Q: What does r2SCAN+rVV10 give for a 2D form of SnFBr in P2₁/m (1 ML)?
A: The mean nearest-neighbour (NN) spacing is 2.303 Å, the vertical distance between the top and bottom atoms is 3.354 Å, the unit cell dimension a is 4.408 Å and the unit-cell parameter b is 6.186 Å.